DFT results

Crystal & Space group & System & Method & Remark & Result \\
\hline
IrPd$_{3}$ & I4/mmm, no. 139 & (100) facet, 3.9 Å film & PBEsol & - & density of states within about 0.2 eV of the Fermi energy 2.097 states/eV per atom \\
Fe$_{2}$Pt$_{3}$ & Fdd2, no. 43 & (010) facet, 9.7 Å film & HSE06 & doubtful: the cells may differ in a second way, such as a distortion that only some of them made, so their differences needn't come from the stated change & density of states within about 0.2 eV of the Fermi energy 0.361 states/eV per atom; spin polarisation in the vicinity of the Fermi level -28.59 %; maximum local spin moment 3.643 μB \\
Au$_{4}$Ag$_{5}$In & C2/m, no. 12 & (100) facet, 7.2 Å film & SG4 & doubtful & density of states within about 0.2 eV of the Fermi energy 0.245 states/eV per atom \\
MgZnIn & P-6m2 & - & mTASK & - & density of states within about 0.2 eV of the Fermi energy 0.277 states/eV per atom; Fermi velocity averaged over the Fermi surface 13.28 10⁵ m/s \\